Simulation summary

Calculations on random substitution of rhodium by tungsten in RhAl [Pm-3m, cubic] (6.1 per 100 lattice sites, or 12% of the Rh sites, atoms at rest, averaged over directions) with LDA + Kubo-Greenwood on PBEsol geometries yield a residual electrical resistivity of 132 micro-ohm cm and a residual resistivity per unit defect concentration of 22 μΩ cm per % of sites.
With r²SCAN, we obtain for an ordered alloy with V on 1 of 16 W sites in W [Im-3m] (neutral W15V cell of symmetry Pm-3m, in tension along [100], other stresses relaxed) a separation of the neighboring tungsten atoms pulled apart most under tensile loading to 0% strain of 3.173 Å, a separation of the neighboring tungsten atoms pulled apart most under tensile loading to 1% strain of 3.204 Å, a separation of the neighboring tungsten atoms pulled apart most under tensile loading to 2.5% strain of 3.252 Å, a separation of the neighboring tungsten atoms pulled apart most under tensile loading to 5% strain of 3.330 Å, a separation of the neighboring tungsten atoms pulled apart most under tensile loading to 7.5% strain of 3.410 Å and a separation of the neighboring tungsten atoms pulled apart most under tensile loading to 10% strain of 3.492 Å.
With ωB97M-V/SMD//B3LYP-D4 with no outer waters, we obtain for the aqueous conversion of [In(C6H18N4)(H2O)2]³⁺ (distorted octahedral, singlet, ligand bound by 4 amine N) to [In(C6H18N4)(H2O)3]³⁺ (capped trigonal prismatic, singlet, ligand bound by 4 amine N) (balanced by liquid water; ligand, in any protonation state: triethylenetetramine) (remark: not checked against measurements) a standard Gibbs energy change at 25 °C of 10.0 kJ/mol.
Calculations on one impact of a neutral 25 eV Ar atom on Si(100)-(2×1), with one H on each dimer atom, after adding 5.1 HF per nm² (incident along the normal, on a line that passes 1.55 Å from F 0.4 Å above the top and 1.44 Å from Si 0.5 Å below the top, slab at 0 K, at the moment of the greatest force on the projectile) with r²SCAN molecular dynamics (remark: one trajectory, not a mean) yield a force acting on the projectile of 12.4 eV/Å, a projectile–nearest F distance of 1.91 Å, a projectile depth d below the host's uppermost atom (d < 0 above it) of -1.06 Å and a projectile's kinetic energy of 19.49 eV.
Calculations on Ga on Si's site in Ni2Si [Pnma] with r²SCAN (remark: not checked against measurements) yield a Ga impurity formation energy, referenced to bulk Ga and bulk Si of 0.47 eV.
Calculations on the P_i defect in monoclinic HfO2 [P21/c, monoclinic] (charge +3, no free-carrier scattering, averaged over directions) with r²SCAN + T-matrix and Boltzmann transport (remark: this method missed its lab check on dopants that give free carriers; the defect's scattering is probably a little low; the host's anharmonic force constants fit less well than usual) yield a defect concentration giving Δκ_L/κ_L,0 = −10% at 300 K of 2.8e+19 cm^-3 and a defect concentration giving Δκ_L/κ_L,0 = −50% at 300 K of 4.4e+20 cm^-3.
With r²SCAN+rVV10, we obtain for the etch step CCl4(g) → CCl3 (on 2 Al) + Cl (on 1 Al), where the CCl3 is held only through its Cl, with no bond from its C to the surface (CCl4 breaking its C-Cl bond) on bare (10-10) surface of AlN (0.93 nm² cell) (remark: not checked against measurements) an activation energy from the adsorbed state of 0.26 eV and a barrier height relative to the separated reactants of -0.70 eV.
Calculations on the Pd_Si defect in hafnon (HfSiO4) with r²SCAN with HSE06 band edges (remark: less sure for a partly filled d or f shell; the host's gap may be too narrow) yield a (+/0) defect level above the top of the valence band of 1.44 eV, a (+/0) defect level below the bottom of the conduction band of 5.81 eV, a (0/-) defect level above the top of the valence band of 2.57 eV, a (0/-) defect level below the bottom of the conduction band of 4.67 eV, a (-/2-) defect level above the top of the valence band of 3.84 eV and a (-/2-) defect level below the bottom of the conduction band of 3.41 eV.
Calculations on an ordered monolayer of the phosphonic acid C6H6F9O3P (R-PO(OH)2 → RPO3H* + H*, R = 1H,1H,2H,2H-perfluorohexyl, H* on a surface anion) on bare monoclinic ZrO2(-111) with r²SCAN+rVV10 on rev-vdW-DF2 geometries (remark: this kind of calculation missed its lab check; at one density or more, protons moved, so the layer isn't quite the equation's product) yield a coverage Γ with the lowest energy per adsorbed molecule (2.25 or 3.38) of 2.25 molecules/nm².
With r²SCAN, we obtain for a single O atom inserted into amorphous Ti47N33O20 (mean over cells) (remark: not checked against measurements; the glass itself settled at a site, which makes this unsure; a cell of the glass isn't fully settled; the settled glass's own saddles weren't calculated, which makes the barrier unsure; a most stable site has a host atom moved to another place, and a lower one may have been missed; one hop may have a higher saddle; an unconverged hop may be higher; exchange with the host's own atoms wasn't searched, and may be easier; a learned potential made the glass) a ZPE correction to E_D of -0.02 eV.
With r²SCAN+rVV10//rev-vdW-DF2, we obtain for Rh(C2H4)2(acac)* on Rh(111) with 11.4 pre-adsorbed Al* per nm² (1.57 nm² cell, acac: acetylacetonate) (remark: the same calculation in rev-vdW-DF2 missed its lab check on clean surfaces; the surface itself rearranges; it may split as it lands; the layer has a lower arrangement that the search missed; the search may have missed a lower arrangement of the layer; the slab's lower magnetic state isn't used) a surface binding energy of the adsorbate, E_b (negative if bound) of -5.28 eV.
With RPBE//rev-vdW-DF2, we obtain for Al(CH3)Cl2(a) → Al(CH3)Cl(a) + Cl(a) on the Al-terminated (10-11) face of Ni2Al3 a forward activation barrier from the adsorbed reactant of 0.35 eV and an apparent activation energy relative to the gas-phase reactant of -1.26 eV.
Calculations on the short-circuited Mo(110)/Pca2_1-Hf0.5Zr0.5O2(001)/Mo(110) heterostructure (8 cation planes thick, ordered alloy, bcc Mo strained to fit the film, abrupt single-domain model, polarization counted from cubic fluorite, with Ta in place of the metal of the electrode's first plane at its top interface, at the bottom electrode) with r²SCAN+rVV10 (remark: this method missed its lab check; includes any change in the interface's bonding) yield an n-type Schottky barrier for P away from the electrode relative to P toward it of 0.07 eV and an effective charge-screening length l_eff of 0.006 Å.
With HSE06, we obtain for In on the P site near the interface of Al2O3 on In-terminated InP(001) (7.8 Å into the InP from interface 2, the lower cation-terminated (001) face of InP against Al2O3, at a site bonded to 4 In) (remark: one site in one model; this method missed its lab check) an isotropic part of the 115In hyperfine tensor at the atom with the largest spin, charge state 0 of -133.4 MHz.
Calculations on a 6-atom Fe cluster on TiN(111) capped by 1 ML NH occupying the N sites of the following layer (lowest form found, unreacted with the surface) with r²SCAN+rVV10 (remark: this method missed its lab check; rests on an intact structure that is metastable against reacting with the surface; an idealized termination) yield a binding energy per atom relative to isolated adatoms (positive = bound) of 0.19 eV, an energy required to detach a single atom from the cluster onto the bare surface as an isolated adatom of 0.58 eV, a formation energy per atom relative to the bulk metal of 1.82 eV, a binding energy per atom relative to free atoms (positive = bound) of 3.06 eV, a ΔE of fission into supported clusters of size 4 and 2 of 0.35 eV and a ΔE of fission into supported clusters of size 3 and 3 of 0.16 eV.
Calculations on cluster of 4 Ni atoms on Ir(111) (lowest form found, unreacted with the surface) with r²SCAN+rVV10 (remark: this method missed its lab check) yield a binding energy per atom relative to isolated adatoms (positive = bound) of 0.24 eV, an energy required to detach a single atom from the cluster onto the bare surface as an isolated adatom of 0.22 eV, a formation energy per atom relative to the bulk metal of 0.55 eV, a binding energy per atom relative to free atoms (positive = bound) of 4.30 eV and a ΔE of fission into supported clusters of size 2 and 2 of 0.66 eV.